At the DFT-r2SCAN level, monoclinic Fe4Sr2O7N (Cc, monoclinic) shows a magnetic moment of 0.00 Bohr magnetons per atom.